a short-circuited Rh(111)/Hf₀.₅Zr₀.₅O₂(111)/Rh(111) capacitor with the film in the ferroelectric Pca2_1 phase (6 cation planes thick, ordered alloy, fcc Rh strained to fit the film, abrupt single-domain model, polarization counted from cubic fluorite, with 1/2 F added for each outermost cation at its top interface, polarized away from the top interface) was studied in RPBE on r²SCAN+rVV10 geometries (remark: the same calculation in HSE06 missed its lab check), where its conduction-band offset from the electrode Fermi level (P away from the interface) equals 1.89 eV, its electron barrier Φ_e at the interface with positive bound polarization charge equals 1.98 eV, its E_F − E_V at the interface that the polarisation points away from equals 2.27 eV and its depth of the valence-band maximum below the electrode Fermi level (P toward the interface) equals 2.18 eV.
a shorted capacitor of polar (Pca21) Hf0.5Zr0.5O2 (001) between W(110) electrodes (8 cation planes thick, ordered alloy, bcc W strained to fit the film, abrupt single-domain model, polarization counted from cubic fluorite, with Mo in place of all the outermost cations and 1 O added for each outermost cation at its top interface, polarized toward the top interface) was studied in LDA on r²SCAN+rVV10 geometries (remark: the same calculation in HSE06 missed its lab check), where its conduction-band offset from the electrode Fermi level (P away from the interface) equals 1.27 eV, its electron barrier Φ_e at the interface with positive bound polarization charge equals 1.84 eV, its E_F − E_V at the interface that the polarisation points away from equals 2.74 eV and its depth of the valence-band maximum below the electrode Fermi level (P toward the interface) equals 2.17 eV.
Within spin-polarized r²SCAN+rVV10 on geometries relaxed without spin, (001)-oriented polar orthorhombic Hf₀.₅Zr₀.₅O₂ (space group Pca2_1) between short-circuited titanium-terminated TiN(111) electrodes (8 cation planes thick, ordered alloy, rock-salt TiN strained to fit the film, abrupt single-domain model, polarization counted from cubic fluorite, with Sc in place of all the outermost cations and 1/2 O removed for each outermost cation at its top interface, polarized toward the top interface) (remark: the same calculation in HSE06 missed its lab check; electrons in the film probably pin an interface's barrier; the film became distorted at an interface) is found to have a conduction-band offset from the electrode Fermi level (P away from the interface) of 0.79 eV, an electron barrier Φ_e at the interface with positive bound polarization charge of 0.39 eV, an E_F − E_V at the interface that the polarisation points away from of 3.81 eV and a depth of the valence-band maximum below the electrode Fermi level (P toward the interface) of 4.21 eV.
the Mo(110)/w-Al₀.₆₇Sc₀.₃₃N(0001)/Mo(110) capacitor in short circuit (8 cation planes thick, ordered alloy with zigzag chains of the rarer cation, bcc Mo strained to fit the film, abrupt single-domain model, with 1/3 H added for each outermost cation at its top interface, polarized toward the top interface) was studied in r²SCAN+rVV10 (remark: the same calculation in HSE06 missed its lab check), where its conduction-band offset from the electrode Fermi level (P away from the interface) equals 1.09 eV, its electron barrier Φ_e at the interface with positive bound polarization charge equals 1.39 eV, its E_F − E_V at the interface that the polarisation points away from equals 2.27 eV and its depth of the valence-band maximum below the electrode Fermi level (P toward the interface) equals 1.97 eV.
the Pt(111)/w-Al₀.₆₇Sc₀.₃₃N(0001)/Pt(111) capacitor in short circuit (8 cation planes thick, ordered alloy with zigzag chains of the rarer cation, fcc Pt strained to fit the film, single domain, with 1/3 F added for each outermost cation at its top interface, polarized toward the top interface) was studied in TASK on r²SCAN+rVV10 geometries (remark: the same calculation in HSE06 missed its lab check), where its conduction-band offset from the electrode Fermi level (P away from the interface) equals 2.22 eV, its electron barrier Φ_e at the interface with positive bound polarization charge equals 1.30 eV, its E_F − E_V at the interface that the polarisation points away from equals 1.50 eV and its depth of the valence-band maximum below the electrode Fermi level (P toward the interface) equals 2.42 eV.
(0001)-oriented wurtzite Al₀.₆₇Sc₀.₃₃N sandwiched between bottom Mo(110) and top Al(111) in short circuit (8 cation planes thick, ordered alloy with zigzag chains of the rarer cation, bcc Mo and fcc Al strained to fit the film, abrupt single-domain model, polarized toward the top interface) was studied in PBEsol on r²SCAN+rVV10 geometries (remark: the same calculation in HSE06 missed its lab check), where its conduction-band offset from the electrode Fermi level (P away from the interface) equals 0.78 eV, its electron barrier Φ_e at the interface with positive bound polarization charge equals 0.83 eV, its E_F − E_V at the interface that the polarisation points away from equals 2.03 eV and its depth of the valence-band maximum below the electrode Fermi level (P toward the interface) equals 1.99 eV.
a shorted capacitor of tetragonal (P4mm) PbTiO3 (001) between Pt(001) electrodes (17 cation planes thick, ending in TiO2, fcc Pt strained to fit the film, abrupt single-domain model, with Al in place of all the outermost cations at its top interface, polarized toward the top interface) was studied in HSE06 band edges on the r²SCAN+rVV10 line-up (remark: this method missed its lab check; carriers spilled into the film in r2SCAN+rVV10, so barriers and fields reflect a pinned band edge, not the interface), where its conduction-band offset from the electrode Fermi level (P away from the interface) equals 1.25 eV, its electron barrier Φ_e at the interface with positive bound polarization charge equals 0.34 eV, its E_F − E_V at the interface that the polarisation points away from equals 1.66 eV and its depth of the valence-band maximum below the electrode Fermi level (P toward the interface) equals 2.57 eV.
a PbTiO₃(001) thin-film capacitor (polar tetragonal P4mm phase) with Ru-terminated RuAl(001) electrodes at zero bias (short circuit) (16 cation planes thick, ending in TiO2 below and PbO above, CsCl-type RuAl strained to fit the film, abrupt single-domain model, polarized toward the top interface) was studied in spin-polarized r²SCAN+rVV10 on geometries relaxed without spin (remark: the same calculation in HSE06 missed its lab check; the electrode is strained by up to 8.0%), where its conduction-band offset from the electrode Fermi level (P away from the interface) equals 0.80 eV, its electron barrier Φ_e at the interface with positive bound polarization charge equals 0.54 eV, its E_F − E_V at the interface that the polarisation points away from equals 1.23 eV and its depth of the valence-band maximum below the electrode Fermi level (P toward the interface) equals 1.49 eV.
Within PBEsol on r²SCAN+rVV10 geometries, a shorted capacitor of polar (Pca21) Hf0.5Zr0.5O2 (001) between Ta(110) electrodes (8 cation planes thick, ordered alloy, bcc Ta strained to fit the film, abrupt single-domain model, polarization counted from cubic fluorite) (remark: the same calculation in HSE06 missed its lab check) is found to have an electron barrier Φ_e at the interface with positive bound polarization charge of 1.47 eV.
Within TASK on r²SCAN+rVV10 geometries, a short-circuited Mo(110)/HfO₂(001)/Mo(110) capacitor with a polar Pca2_1 film (8 cation planes thick, bcc Mo strained to fit the film, abrupt single-domain model, polarization counted from cubic fluorite, with 1/2 H added for each outermost cation at its top interface, polarized away from the top interface) (remark: the same calculation in HSE06 missed its lab check) is found to have a conduction-band offset from the electrode Fermi level (P away from the interface) of 2.27 eV, an electron barrier Φ_e at the interface with positive bound polarization charge of 2.86 eV, an E_F − E_V at the interface that the polarisation points away from of 3.59 eV and a depth of the valence-band maximum below the electrode Fermi level (P toward the interface) of 3.00 eV.
(001)-oriented polar orthorhombic HfO₂ (space group Pca2_1) between short-circuited carbon-terminated TiC(111) electrodes (8 cation planes thick, rock-salt TiC strained to fit the film, single domain, polarization counted from cubic fluorite) was studied in PBEsol on r²SCAN+rVV10 geometries (remark: the same calculation in HSE06 missed its lab check; an electrode reconstructed; an interface reacted), where its conduction-band offset from the electrode Fermi level (P away from the interface) equals 1.56 eV, its electron barrier Φ_e at the interface with positive bound polarization charge equals 2.69 eV, its E_F − E_V at the interface that the polarisation points away from equals 2.93 eV and its depth of the valence-band maximum below the electrode Fermi level (P toward the interface) equals 1.80 eV.
a (001)-oriented tetragonal PbZr₀.₅Ti₀.₅O₃ film (P4mm) sandwiched between shorted oxygen-terminated RuO₂(101) electrodes (11 cation planes thick, ending in (Zr,Ti)O2, ordered alloy, rutile RuO2 strained to fit the film, abrupt single-domain model) was studied in LDA on r²SCAN+rVV10 geometries (remark: the same calculation in HSE06 missed its lab check; the electrode is strained by up to 5.5%; an electrode reconstructed; sensitive to spin), where its conduction-band offset from the electrode Fermi level (P away from the interface) equals 1.89 eV, its electron barrier Φ_e at the interface with positive bound polarization charge equals 0.84 eV, its E_F − E_V at the interface that the polarisation points away from equals 0.48 eV and its depth of the valence-band maximum below the electrode Fermi level (P toward the interface) equals 1.53 eV.
Within RPBE on r²SCAN+rVV10 geometries, a short-circuited Ru(0001)/HfO₂(111)/Ru(0001) capacitor with a polar Pca2_1 film (6 cation planes thick, hcp Ru strained to fit the film, abrupt single-domain model, polarization counted from cubic fluorite, with 1/2 O removed for each outermost cation at its top interface, polarized toward the top interface) (remark: the same calculation in HSE06 missed its lab check) is found to have a conduction-band offset from the electrode Fermi level (P away from the interface) of 1.86 eV, an electron barrier Φ_e at the interface with positive bound polarization charge of 1.71 eV, an E_F − E_V at the interface that the polarisation points away from of 2.67 eV and a depth of the valence-band maximum below the electrode Fermi level (P toward the interface) of 2.82 eV.
Within RPBE on r²SCAN+rVV10 geometries, a KNbO₃(001) thin-film capacitor (polar tetragonal P4mm phase) with Co-terminated CoAl(001) electrodes at zero bias (short circuit) (16 cation planes thick, ending in NbO2 below and KO above, CsCl-type CoAl strained to fit the film, abrupt single-domain model, polarized toward the top interface, reached by spontaneous reversal from the opposite polarity) (remark: the same calculation in HSE06 missed its lab check; sensitive to the k-mesh; carriers spilled into the film in r2SCAN+rVV10, so barriers and fields reflect a pinned band edge, not the interface) is found to have a conduction-band offset from the electrode Fermi level (P away from the interface) of 0.29 eV, an electron barrier Φ_e at the interface with positive bound polarization charge of -0.21 eV, an E_F − E_V at the interface that the polarisation points away from of 1.35 eV and a depth of the valence-band maximum below the electrode Fermi level (P toward the interface) of 1.85 eV.
Within LDA on r²SCAN+rVV10 geometries, a shorted capacitor of tetragonal (P4mm) PbZr0.5Ti0.5O3 (001) between LaO-ended LaNiO3(001) electrodes (17 cation planes thick, ending in (Zr,Ti)O2, ordered alloy, cubic perovskite LaNiO3 strained to fit the film, abrupt single-domain model) (remark: the same calculation in HSE06 missed its lab check; the electrode is strained by up to 5.1%; sensitive to spin; carriers spilled into the film in r2SCAN+rVV10, so barriers and fields reflect a pinned band edge, not the interface) is found to have a conduction-band offset from the electrode Fermi level (P away from the interface) of 1.58 eV, an electron barrier Φ_e at the interface with positive bound polarization charge of -0.11 eV, an E_F − E_V at the interface that the polarisation points away from of 0.80 eV and a depth of the valence-band maximum below the electrode Fermi level (P toward the interface) of 2.48 eV.
a short-circuited W(110)/ZrO₂(001)/W(110) capacitor with a polar Pca2_1 film (8 cation planes thick, bcc W strained to fit the film, abrupt single-domain model, polarization counted from cubic fluorite, with 1/2 O removed and 1/2 N added for each outermost cation at its top interface, polarized away from the top interface) was studied in RPBE on r²SCAN+rVV10 geometries (remark: the same calculation in HSE06 missed its lab check), where its conduction-band offset from the electrode Fermi level (P away from the interface) equals 1.27 eV, its electron barrier Φ_e at the interface with positive bound polarization charge equals 1.69 eV, its E_F − E_V at the interface that the polarisation points away from equals 2.68 eV and its depth of the valence-band maximum below the electrode Fermi level (P toward the interface) equals 2.26 eV.
Within RPBE on r²SCAN+rVV10 geometries, a hexagonal wurtzite Al₀.₆₇Sc₀.₃₃N(0001) slab between the Ti-terminated (111) surfaces of two TiN electrodes shorted together (8 cation planes thick, ordered alloy with zigzag chains of the rarer cation, rock-salt TiN strained to fit the film, abrupt single-domain model, with 1/3 N removed and 1/3 O added for each outermost cation at its top interface, polarized toward the top interface) (remark: the same calculation in HSE06 missed its lab check; the electrode is strained by up to 5.6%) is found to have a conduction-band offset from the electrode Fermi level (P away from the interface) of 0.55 eV, an electron barrier Φ_e at the interface with positive bound polarization charge of 0.73 eV, an E_F − E_V at the interface that the polarisation points away from of 2.41 eV and a depth of the valence-band maximum below the electrode Fermi level (P toward the interface) of 2.23 eV.
Within r²SCAN+rVV10, a shorted capacitor of polar (Pca21) Hf0.5Zr0.5O2 (001) between Mo(110) electrodes (8 cation planes thick, ordered alloy, bcc Mo strained to fit the film, abrupt single-domain model, polarization counted from cubic fluorite, with V in place of all the outermost cations and 1/2 O added for each outermost cation at its top interface, polarized toward the top interface) (remark: the same calculation in HSE06 missed its lab check; sensitive to spin) is found to have a conduction-band offset from the electrode Fermi level (P away from the interface) of 1.68 eV, an electron barrier Φ_e at the interface with positive bound polarization charge of 2.31 eV, an E_F − E_V at the interface that the polarisation points away from of 2.94 eV and a depth of the valence-band maximum below the electrode Fermi level (P toward the interface) of 2.32 eV.
Within PBEsol with a finer k-mesh on r²SCAN+rVV10 geometries, a wurtzite AlN(0001) capacitor with shorted TiC(110) electrodes (8 cation planes thick, rock-salt TiC strained to fit the film, single domain) (remark: the same calculation in HSE06 missed its lab check; an electrode reconstructed; an interface reacted) is found to have a conduction-band offset from the electrode Fermi level (P away from the interface) of 2.22 eV, an electron barrier Φ_e at the interface with positive bound polarization charge of 1.84 eV, an E_F − E_V at the interface that the polarisation points away from of 1.98 eV and a depth of the valence-band maximum below the electrode Fermi level (P toward the interface) of 2.37 eV.
Within RPBE on r²SCAN+rVV10 geometries, a short-circuited Ru(0001)/ZrO₂(111)/Ru(0001) capacitor with a polar Pca2_1 film (6 cation planes thick, hcp Ru strained to fit the film, abrupt single-domain model, polarization counted from cubic fluorite, with 1 O added for each outermost cation at its top interface, polarized toward the top interface) (remark: the same calculation in HSE06 missed its lab check) is found to have a conduction-band offset from the electrode Fermi level (P away from the interface) of 1.45 eV, an electron barrier Φ_e at the interface with positive bound polarization charge of 1.90 eV, an E_F − E_V at the interface that the polarisation points away from of 2.47 eV and a depth of the valence-band maximum below the electrode Fermi level (P toward the interface) of 2.02 eV.
a short-circuited Mo(110)/ZrO₂(001)/Mo(110) capacitor with a polar Pca2_1 film (8 cation planes thick, bcc Mo strained to fit the film, abrupt single-domain model, polarization counted from cubic fluorite, with 1/2 O added and 1/2 H added for each outermost cation at its top interface, polarized toward the top interface) was studied in HSE06 band edges on the r²SCAN+rVV10 line-up (remark: this method missed its lab check), where its conduction-band offset from the electrode Fermi level (P away from the interface) equals 1.83 eV, its electron barrier Φ_e at the interface with positive bound polarization charge equals 1.74 eV, its E_F − E_V at the interface that the polarisation points away from equals 3.72 eV and its depth of the valence-band maximum below the electrode Fermi level (P toward the interface) equals 3.81 eV.
Within TASK on r²SCAN+rVV10 geometries, a shorted capacitor of wurtzite Al0.67Sc0.33N (0001) between W(110) electrodes (8 cation planes thick, ordered alloy with zigzag chains of the rarer cation, bcc W strained to fit the film, abrupt single-domain model, with 1 N added for each outermost cation at its top interface, polarized toward the top interface) (remark: the same calculation in HSE06 missed its lab check) is found to have a conduction-band offset from the electrode Fermi level (P away from the interface) of 1.36 eV, an electron barrier Φ_e at the interface with positive bound polarization charge of 2.38 eV, an E_F − E_V at the interface that the polarisation points away from of 2.67 eV and a depth of the valence-band maximum below the electrode Fermi level (P toward the interface) of 1.65 eV.
Within PBEsol with a finer k-mesh on r²SCAN+rVV10 geometries, a shorted capacitor of polar (Pca21) Hf0.5Zr0.5O2 (001) between N-ended VN(111) electrodes (8 cation planes thick, ordered alloy, rock-salt VN strained to fit the film, abrupt single-domain model, polarization counted from cubic fluorite) (remark: the same calculation in HSE06 missed its lab check; an electrode reconstructed; sensitive to spin) is found to have a conduction-band offset from the electrode Fermi level (P away from the interface) of 1.53 eV, an electron barrier Φ_e at the interface with positive bound polarization charge of 2.95 eV and a depth of the valence-band maximum below the electrode Fermi level (P toward the interface) of 1.15 eV.
a short-circuited capacitor of tetragonal P4mm BaTiO₃ (001) between a SrO-terminated SrRuO₃(001) bottom electrode and an Ir(001) top electrode (17 cation planes thick, ending in TiO2, cubic perovskite SrRuO3 and fcc Ir strained to fit the film, abrupt single-domain model, polarized away from the top interface) was studied in spin-polarized r²SCAN+rVV10 on geometries relaxed without spin (remark: the same calculation in HSE06 missed its lab check; sensitive to spin; a band edge is near the Fermi level in r2SCAN+rVV10, so carriers may spill into the film), where its conduction-band offset from the electrode Fermi level (P away from the interface) equals 0.44 eV, its electron barrier Φ_e at the interface with positive bound polarization charge equals 0.00 eV, its E_F − E_V at the interface that the polarisation points away from equals 1.78 eV and its depth of the valence-band maximum below the electrode Fermi level (P toward the interface) equals 2.22 eV.